Calculated properties

## structural model 2 of SiO₂ on (001)-oriented Si, O vacancy with added 2 F (charge 0; 0.4 Å into the amorphous SiO2 from the interface; nearest its centre are F at 1.0 Å, F at 1.4 Å and Si at 2.1 Å) in a stack
PBEsol on HSE06 geometries results
remark: atoms' shifts narrowly missed their lab check; one small model of the interface
defect-induced Si 2p BE shift without final-state effects (one atom 4.6 Å from the defect center, higher signed value of the 2 site types there): 0.05 eV

## SiO2 on the polar faces of 4H-SiC, O dangling bond (backed by one Si) with F in place of the O (charge 0; 3.3 Å into the amorphous SiO2 from the interface at the Si face (0001) of 4H-SiC; nearest its centre are F at 0.0 Å, Si at 1.6 Å and O at 2.6 Å) in a stack
PBEsol on HSE06 geometries results
remark: atoms' shifts narrowly missed their lab check; one small model of the interface
initial-state shift in the 2p binding energy of one silicon atom caused by the defect centered 1.6 Å away: 0.59 eV
initial-state ΔBE(O 1s) due to the defect (avg. of 2 atoms, lower ΔBE of 2 site types 2.6 Å from defect center): 0.28 eV
defect-induced O 1s BE shift without final-state effects (one atom 2.6 Å from the defect center, higher signed value of the 2 site types there): 0.32 eV
initial-state shift in the 1s binding energy of one oxygen atom caused by the defect centered 2.8 Å away: -0.44 eV
initial-state shift in the 1s binding energy of one oxygen atom caused by the defect centered 3.0 Å away: -0.04 eV
initial-state shift in the 1s binding energy of one oxygen atom caused by the defect centered 3.1 Å away: 0.12 eV

## HfO₂/SiO₂ bilayer on (110) silicon, interstitial H (charge +1; 1.5 Å into the amorphous SiO2 from the SiO2/HfO2 interface nearest the channel's lower face; nearest its centre are H at 0.0 Å, O at 1.0 Å and Si at 2.2 Å) in a stack
PBEsol on HSE06 geometries results
remark: atoms' shifts narrowly missed their lab check; one small model of the interface
initial-state shift in the 2p binding energy of one silicon atom caused by the defect centered 3.0 Å away: 0.54 eV
initial-state shift in the 1s binding energy of one oxygen atom caused by the defect centered 3.0 Å away: 0.60 eV
initial-state shift in the 1s binding energy of one oxygen atom caused by the defect centered 3.2 Å away: 0.28 eV
initial-state shift in the 4f binding energy of one hafnium atom caused by the defect centered 3.4 Å away: 0.38 eV
initial-state shift in the 1s binding energy of one oxygen atom caused by the defect centered 3.4 Å away: 0.82 eV
initial-state shift in the 1s binding energy of one oxygen atom caused by the defect centered 3.5 Å away: 0.31 eV